First-principles data

At the PET-OMAD-S (machine-learned potential) level, a Ga atom occupying a Si lattice site (next to 3 Si and 1 Sn) in ordered Sn0.125Si0.875 (P-43m) (sublattice concentration 1/28) shows a substitution energy of 0.14 eV. At the PET-OMat-S (machine-learned potential) level, a Cd atom occupying a Li lattice site (site 1 of 2) in Li3Mg3Ag2 (Amm2) (sublattice concentration 1/12) shows a substitution energy of -0.19 eV. According to vdW-DF-cx, an O atom occupying a N lattice site (next to 3 Ge) in ordered Ge1.5Si1.5N4 (P-6) (sublattice concentration 1/16) (remark: doubtful: it includes the strain energy of another functional's geometry) has a substitution energy of -0.05 eV. At the GGA-PBEsol level, a Ge atom occupying a Si lattice site (site 1 of 2) in G-phase Ta6Ni16Si7 (sublattice concentration 1/7) shows a substitution energy of 1.18 eV. At the PET-OMat-S (machine-learned potential) level, Hg substituting for Al in ScAlCl6 (R-3) (1 in 4) shows a substitution energy of 4.57 eV. According to PBE+D3(BJ), Cu substituting for K in RbKCl2 (P4/mmm) (1 in 8) (remark: doubtful: it includes the strain energy of another functional's geometry) has a substitution energy of 4.13 eV. At the GGA-PBE level, a Cl atom occupying an O lattice site (site 5 of 5) in Y2GeSiO7 (Cm) (sublattice concentration 1/21) (remark: doubtful) shows a substitution energy of 4.95 eV. At the TPSS level, Pb substituting for As in Au3AsS3 (R3c) (1 in 4) (remark: doubtful: it includes the strain energy of another functional's geometry) shows a substitution energy of -0.04 eV. At the LAK level, an As atom occupying a Se lattice site (site 3 of 4) in Hf2ZrS2Se4 (P3m1) (sublattice concentration 1/16) (remark: doubtful: it includes the strain energy of another functional's geometry) shows a substitution energy of 2.63 eV. At the WC level, Ta substituting for Mo in WMoO6 (P4mm) (1 in 4) (remark: doubtful: it includes the strain energy of another functional's geometry) shows a substitution energy of -1.22 eV. According to GGA-PBEsol, Ti substituting for In (site 1 of 2) in In2Ga2AlP5 (Cm) (1 in 6) has a substitution energy of -0.18 eV. According to GGA-PBE, a W atom occupying a Nb lattice site in HfNbGa4 (Pmmm) (sublattice concentration 1/6) has a substitution energy of 1.55 eV.